Simulation summary

crystal	space group	theory	formation energy from the elements [eV/atom]	measured
hexagonal K<sub>3</sub>Bi	P6<sub>3</sub>/mmc	GGA-PBEsol	-0.3	formation enthalpy -226.5 kJ/mol